DFT results

According to HISS, a Li–F defect pair (Li_Zn–F_i) in monoclinic InGaZnO4 (space group #10) (cation-ordered cell, M = 4 μB at charge +2, M = 3 μB at charge +1) (remark: the same atoms are lower as another defect; from an extrapolated curve; such barriers missed their lab check, and real ones can be far lower) has a classical electron capture barrier at charge +2 from the configuration coordinate diagram of 0.74 eV, a non-radiative electron-capture barrier by Marcus theory, starting from charge state +2 of 0.78 eV and an activation barrier for capture of a hole at charge +1, Marcus model of 0.14 eV.
At the DFT (r2SCAN) level, vacancy-compensated Ca-doped Pca2₁ ZrO2, Ca on 6.25% of cation sites and vacancies on 3.12% of O sites (biaxially strained (+2%) (001) film, one Zr30Ca2O62 special quasi-random supercell, monodomain state, direction 1 the long axis and direction 3 the polar axis, with P measured from fluorite) (remark: not checked against measurements; the polar phase is strongly distorted) shows a second-order elastic constant C44 of 57 GPa, a second-order elastic constant C55 of 42 GPa and a second-order elastic constant C66 of 62 GPa.
According to r2SCAN+rVV10, the reaction O-H* + SiMe3(NHSiMe3) + MeNH2 → O-SiMe3* + SiMe3(NH2) + MeNH2 (first ligand exchange) on α-cristobalite SiO2(101) with 4.9 single silanols per nm² (1.63 nm² cell) has a change in outward dipole moment per cell from the pre-reaction to the post-reaction surface (any gaseous product removed) of 0.41 e Å.
According to r2SCAN + one-dimensional multiphonon theory with HSE06 coupling, C on O's site next to Si on Hf's site in monoclinic HfO2 (space group P21/c) (on the O site with 3 Hf neighbours at a mean 2.08 Å, net spin 1 μB at charge +3 and 0 μB at charge +2) (remark: it has rearranged away from the named sites; other routes probably dominate; such values missed their lab check badly, and real capture can be far faster) has a direct multiphonon-emission cross section for conduction-band electron capture at 300 K, q = +3 of 1.8e-17 cm².
According to PBEsol on r2SCAN geometries, a Rh atom occupying a Nb lattice site (Rh_Nb) in hexagonal NbN (space group #187) (remark: not checked against measurements) has a Rh impurity formation energy, referenced to bulk Rh and bulk Nb of 3.71 eV.
According to hybrid DFT (HSE06), Ca on La's site next to a vacancy of O in rhombohedral LaAlO3 (space group R-3c) (in its lowest form at each charge) (remark: rough, as the host's stress is far from linear; the pair may not be bound; not checked against measurements) has an algebraically smallest eigenvalue of Pij, the elastic dipole tensor, in the -1 charge state with EF at the valence-band edge (positive if the crystal expands) of -7.3 eV, an intermediate principal value of the elastic dipole tensor (positive = expansive) for charge state -1, Fermi level at the VBM of -2.1 eV and a maximum eigenvalue of the elastic dipole tensor Pij for q = -1 and EF = E_VBM (positive = expansive) of -2.0 eV.
According to HSE06 on r2SCAN geometries, an O atom (bonded to 1 Ga and 2 Zn; to 1 Ga and 3 Zn without the defect; 2.72 Å from the defect) at an O vacancy (charge 0; the missing O was bonded to 2 Ga and 2 Zn; nearest metals Ga at 1.5 Å, Ga at 1.6 Å, Zn at 2.5 Å, Zn at 2.8 Å and Zn at 3.3 Å) in amorphous InGaZnO_x (In/Ga/Zn molar ratio 1/1/4) (remark: such values missed their lab check; a learned potential made the glass; includes a lasting rearrangement of the glass) has a ¹⁷O quadrupole coupling C_Q (eQV_zz/h) of 4.79 MHz.
At the DFT (r2SCAN) level, a Ga atom (bonded to 4 O; 3.82 Å from the defect) at an O vacancy (charge 0; the missing O was bonded to 3 In; nearest metals In at 1.7 Å, In at 1.9 Å, In at 2.0 Å, In at 3.6 Å and Zn at 3.7 Å) in amorphous InGaZnO_x (In/Ga/Zn molar ratio 3/1/1) (remark: not checked against measurements; a learned potential made the glass; with the core hole its sign may differ) shows a Ga 1s binding energy shift in the initial-state approximation, relative to the Ga mean in the pristine film of 0.09 eV and a Ga 1s binding energy shift in the initial-state approximation, relative to the same atom without the defect of 0.14 eV.
At the r2SCAN on r2SCAN+rVV10 geometries level, an unsupported 6-cation-layer slab model of the rutile (P42/mnm) GeO2 (101) surface (p(2×1), both faces with 2 O replaced by 2 F apiece, per 46 Å² cell) (remark: not checked against measurements) shows a surface energy per unit area (mean of both faces, relative to the crystal and free HF and H2O at 0 K) of 0.60 J/m², an energy relative to bulk rutile (P42/mnm) and free HF and H2O at 0 K of 145.7 meV per cation, a formation energy of the F-substituted slab from the clean slab and HF with loss of H2O, per O replaced by 2 F (negative if favourable) of -1.716 eV and a size of the vacuum-level shift from one face to the other of 0.00 eV.
At the PBEsol ΔSCF on r2SCAN+rVV10 geometries level, a Cl atom (in Cl3Si; bonded to Si, and to Pd of the surface) of reacted SiCl4 (split into Cl3Si (on Pd) and Cl (on Pd)) on pristine Pd(111) (coverage = 0.95/nm2) (remark: not checked against measurements; other products may be lower) shows a Cl 2p3/2 binding energy shift relative to Cl bonded to Si in gas-phase SiCl4 (work function of the adsorbate-free surface added) of -3.04 eV.
At the DFT (r2SCAN) level, interstitial I diffusion in cubic NiAl (space group #221) (at rest: I in an Al site, Al expelled, highest 3D-diffusion saddle, I neighbours 8 Ni, 6 Al, host Al and Ni off lattice sites) shows a shortest iodine-nickel distance of 2.47 Å, a shortest iodine-aluminum distance of 2.70 Å, an off-center displacement of I from the vacancy at the nearest ideal Al site of 0.21 Å and a distance from I to the nearest Ni vacancy of 2.6 Å.
At the RPBE//rev-vdW-DF2 level, *CH3OH → *CH3O + *H on Rh(111) predosed with fluorine to 11.9 atoms nm⁻² (supercell area of 1.01 nm²) shows an Ea from the adsorbed reactant of 2.16 eV, an Ea of the reverse step, with the products adsorbed apart as the reference of 0.52 eV, an apparent activation energy relative to the gas-phase reactant of 1.71 eV and a TS energy shift, covered minus clean surface, gas-referenced of 0.80 eV.
According to DFT (PBEsol), Zn_Rh at the Σ5 (310)[001] STGB of CsCl-type RhAl (areal solute density 1/0.84 nm⁻²) (remark: not checked against measurements) has an E_seg,min (from a substitutional site in bulk RhAl, negative if bound) of -1.58 eV.
At the DD-r2SCAN + one-dimensional multiphonon theory with HSE06 coupling level, Zn on Hf's site in HfSiO4 (space group I41/amd) (net spin 2 μB at charge +2 and 1 μB at charge +1) (remark: the same atoms are lower as another defect; from an extrapolated curve; such values missed their lab check badly, and real capture can be far faster) shows a σp (direct multiphonon, 300 K, q = +1) of 6.4e-19 cm².
According to HSE06 on r2SCAN geometries, an O atom (bonded to 2 Ga and 1 Zn; 2.93 Å from the defect) at an O vacancy (charge 0; the missing O was bonded to 2 Ga and 1 Zn; nearest metals Zn at 1.5 Å, Ga at 1.6 Å, Ga at 2.5 Å, Zn at 3.0 Å and Ga at 3.3 Å) in amorphous GaZnO_x (Ga/Zn = 1/1) (remark: such values missed their lab check; a learned potential made the glass) has a ¹⁷O quadrupole coupling C_Q (eQV_zz/h) of 6.27 MHz.
At the hybrid DFT (HSE06) level, oxygen vacancy near the a-La2O3/a-SiO2 interface (5.9 Å into the amorphous SiO2 from interface 1, total charge 0, reaction: Si-Si + HF → Si-F + H-Si) (remark: one path at one site in one model; an end point may not be fully relaxed; not checked against measurements) shows an Ea (forward) of 1.04 eV, a reverse reaction barrier of 2.70 eV and a reaction energy (negative = exothermic) of -1.66 eV.